Simulation summary

We ran r2SCAN+rVV10//rev-vdW-DF2 on the reaction Ir(CH2CHCHCH2)(Cp)* → Ir(CH2CHCCH2)(Cp)* + H* on Ir(111) precovered with 1.9 (Cp) per nm² (1.61 nm² cell) (remark: the same calculation in rev-vdW-DF2 missed its lab check on clean surfaces' barriers; the layer has a lower arrangement that the search missed) and found that its activation energy from the adsorbed reactant is 0.22 eV.
We ran optB88-vdW//rev-vdW-DF2 on the cleavage of HCOOH* into CHOH* and O* on the (0001) face of ruthenium predosed with 3.1 Me-amd per square nanometre (1.59 nm² cell, Me-amd: N,N'-dimethylacetamidinate) (remark: the same calculation in rev-vdW-DF2 missed its lab check on clean surfaces' barriers) and found that its activation energy from the adsorbed reactant is 0.85 eV and its Ea,app (from the gas-phase reactant) is 0.28 eV.